According to GGA-PBE, NbTi [Pm-3m] has a density of states within about 0.2 eV of the Fermi energy of 2.077 states/eV per atom and a Fermi-surface average of vF of 3.706 10⁵ m/s.
At the PBE+D2 level, YSc2AlN4 [R3m] (remark: doubtful: it includes the strain energy of another functional's geometry) shows an E_f of -1.70 eV atom⁻¹.
At the non-SCC DFTB (tight binding) level, 2H-SiC [P63mc] (at 10 GPa) shows a H − HZB of 17.32 meV/atom.
At the GGA-PBE level, PdBi [P21/c] shows an E_f of -0.29 eV atom⁻¹.
According to GGA-PBE, In2GaN3 [Cm] has a shortest center-to-vertex distance in the Ga coordination polyhedron of 1.966 Å and a maximum first-shell Ga–neighbour separation r_max of 2.040 Å.
According to GGA-PBEsol, monoclinic K2TeCl6 has a directional harmonic mean hole mass ⟨1/mh*⟩⁻¹ of 2.643 m_e.
At the r²SCAN level, SnAl2Ga2O8 [C2/m] (-1% biaxial strain in the (100) plane) shows a volume per atom of 11.0 Å^3/atom.
At the MACE-MPA-0 (machine-learned potential) level, Pt4InGa [P-6m2] shows a G_Hill of 22.53 GPa, an aggregate Young's modulus Y (VRH) of 64.99 GPa, a c11 of 245.4 GPa, a c12 of 216.3 GPa, a c13 of 124.7 GPa and a c33 of 279.7 GPa.
At the revPBE level, nickeline (NiAs) [P63/mmc] (started as P63/mmc) shows a density of states within about 0.2 eV of the Fermi energy of 0.651 states/eV per atom.
At the LDA level, TiLi4H4 [I4/m] shows a net spin moment of 0.23 μB/atom.
According to GGA-PBEsol, TiHfSr2O6 [P4/mmm] has a me* of 0.65 m_e.
According to Stillinger-Weber (force field), Zn2SSe [R3m] has a volume per atom of 21.4 Å^3/atom.
At the GGA-PBEsol level, MgZnO2 [R-3m] (-3% uniaxial strain along [0001]) shows a volume per atom of 9.4 Å^3/atom.
At the PET-MAD-S 1.6 (machine-learned potential) level, Sr3Nb2S7 [C2/m] (at 0.5 GPa) shows a volume per atom of 23.5 Å^3/atom.
According to GW (G0W0 from PBE), AlGa3P3As [Cm] (+1.5% uniaxial strain along [010]) has a calculated minimum direct energy gap of 2.259 eV.
At the GGA-PBE level, Zn5Mg2S6Se [R3m] shows a calculated minimum direct energy gap of 1.713 eV.
According to GGA-PBE, BiSbSe3 [Cc] has a volume per atom of 30.5 Å^3/atom.
At the r2SCAN+rVV10 level, MoGeSi [I4mm] shows a density of states within about 0.2 eV of the Fermi energy of 0.093 states/eV per atom.
At the HSE03 level, zinkosite (ZnSO4) shows a calculated minimum direct energy gap of 5.632 eV.
At the SevenNet-l3i5 (machine-learned potential) level, MnAs2FeO6 [R3m] shows a wavenumber of the lowest-lying optical phonon at the Brillouin zone centre (negative if imaginary) of -195.6 1/cm.
According to GGA-PBE, HfV2MoN4 [P2/m] (-2.4% biaxial strain in the (001) plane, other dimensions held) has a density of states within about 0.2 eV of the Fermi energy of 0.350 states/eV per atom, an E_strain of 25.31 meV/atom and a mean in-plane stress σ∥ (positive = tensile) of -17.82 GPa.
According to HSE06@PBE, thortveitite-type In2Ge2O7 (at 10 GPa) has a calculated bandgap of 3.95 eV. As measured, In2Ge2O7 (C2/m) at ambient pressure has a band gap of 4.43 eV.
According to GGA-PBE, TiGe [P63mc] (on the lattice of SnGe) has a mean nearest-neighbour distance of 2.670 Å and an average of the 4 shortest interatomic distances from the Ti site of 2.686 Å.
At the LDA level, MoTiS2Te2 [P-6m2] shows a net spin moment of 0.00 μB/atom.